[r2SCAN] amorphous InGaZnO₄ with a low mass density of 5.53 g cm⁻³, O atom (neighbours In at 2.13 Å (which has 5 O), In at 2.17 Å (3 O), In at 2.24 Å (5 O), In at 2.62 Å (6 O); 2.59 Å from the defect) at an O vacancy holding one H (charge 0; as H on metal; the missing O was bonded to 2 In and 1 Zn; nearest metals Zn at 1.9 Å, In at 2.2 Å, In at 2.2 Å, In at 3.2 Å and Zn at 3.2 Å) (remark: a learned potential made the glass; it may ionize in a larger cell; this form is never the stable one in HSE06): s-channel spin population in the atom's projector augmented-wave sphere = 0.006 electrons, p-orbital spin population in the atom's PAW sphere = 0.050 electrons